First-principles data

SevenNet-0 (machine-learned potential) predicts that KLaCd2O4 (P4/mmm) has a cell volume per atom of 16.8 Å^3/atom.